[r2SCAN] AuZn/ZnO(0001̄): interfacial energy = 0.94 J m⁻²
[r2SCAN] Y3Ge5 on AlGaN2(0001): interfacial energy = 0.82 J m⁻²
[r2SCAN] NbC/AlN(101̄0): interfacial energy = 2.40 J m⁻²
[r2SCAN] Ti₂In₅/InP(001): interfacial energy = 0.52 J m⁻²
[r2SCAN] CuS₂/6H-SiC(0001̄): interfacial energy = 0.69 J m⁻²
[r2SCAN] HfPt₃/ZnS(001): interfacial energy = 1.51 J m⁻²
[r2SCAN] ZrOs/AlGaN₂(0001): interfacial energy = 1.12 J m⁻²
[r2SCAN] Y₃Si₅/Si(110), with Zn segregation: interfacial energy = 0.88 J m⁻²
[r2SCAN] ScAs on AlGaN2(0001): interfacial energy = 0.87 J m⁻²
[r2SCAN] ZrAl₃/Ga₂AsP(001): interfacial energy = 0.88 J m⁻²
[r2SCAN] Mg/In₂AsP(001): interfacial energy = -0.50 J m⁻²
[r2SCAN] CoGa₃/ZnSe(001): interfacial energy = 0.72 J m⁻²
[r2SCAN] ErH2 on InAlAs2(001): interfacial energy = -0.54 J m⁻²
[r2SCAN] La₃S₄/H-terminated diamond(001): interfacial energy = 1.00 J m⁻²
[r2SCAN] ZrNi2Si2 on α-Ga2O3(0001): interfacial energy = -1.93 J m⁻²
[r2SCAN] Ta₂Si/Si(111), with Ir segregation: interfacial energy = 0.80 J m⁻²
[r2SCAN] RhGa/O-terminated diamond(110): interfacial energy = 0.30 J m⁻²
[r2SCAN] VPd2 on AlAs(110): interfacial energy = 0.33 J m⁻²
[r2SCAN] Pt₃In/CdTe(001): interfacial energy = 0.56 J m⁻²
[r2SCAN] YAs/4H-SiC(0001̄): interfacial energy = 2.30 J m⁻²
[r2SCAN] LaH₂/CdTe(110): interfacial energy = -0.73 J m⁻²
[r2SCAN] ErAs on AlGaN2(000-1): interfacial energy = 1.89 J m⁻²
[r2SCAN] HfSn/O-terminated diamond(001): interfacial energy = -4.12 J m⁻²
[r2SCAN] TiSi2 on Si(001), with segregated Sr: interfacial energy = 1.41 J m⁻²